Crystal; Space group; Case; Theory; Near-Fermi-level density of states (DOS, window half-width ≈ 0.4 eV) [states/eV per atom]; Largest on-site spin moment [Bohr magnetons]
WCo2Rh; #139; pressure: 5 GPa; LAK; 0.631; 1.915